Simulation summary

At the r²SCAN level, a neutral Zr-on-Mg antisite defect in hexagonal Mg$_{2}$Zr$_{3}$Pd$_{3}$ (P6$_{3}$/mcm) (32 atoms per supercell, pure elements as reference) shows a formation energy of 0.8 eV.
At the LDA level, a neutral Se vacancy (site 1 of 3) in a sheet of InGa5Te3Se3 (36-atom cell, from the pure elements) (remark: doubtful: it includes the strain energy of another functional's geometry) shows a formation energy of 2.7 eV.
According to MS1, a neutral O interstitial in MgCdHg2Se4 (P3m1) (32-atom cell, from the pure elements) (remark: doubtful: it includes the strain energy of another functional's geometry) has a formation energy of -0.9 eV.
According to PBEsol+D3, a neutral Hg vacancy in Hg2SO4 (P2/c) (28-atom cell, from the pure elements) (remark: doubtful: it includes the strain energy of another functional's geometry) has a formation energy of 2.1 eV.
At the HSE level, a neutral vacancy on the Ag sublattice in monoclinic Sr$_{2}$Au$_{3}$Ag (Cm) (24 atoms per supercell, pure elements as reference) (remark: doubtful: it includes the strain energy of another functional's geometry) shows a formation energy of 0.5 eV.
According to PBEsol+D3(BJ), a neutral Te vacancy (site 6 of 6) in HgZnTe2 (P1) (24-atom cell, from the pure elements) (remark: doubtful: it includes the strain energy of another functional's geometry) has a formation energy of 2.6 eV.
At the HSE level, a neutral Zr-on-Al antisite in ZrAgAl (P31m) (27-atom cell, from the pure elements) (remark: doubtful: it includes the strain energy of another functional's geometry) shows a formation energy of 2.5 eV.
According to r²SCAN, a neutral Ag vacancy (8-fold site) in SrAg3Al2 (Cmcm) (24-atom cell, from the pure elements) has a formation energy of 1.0 eV.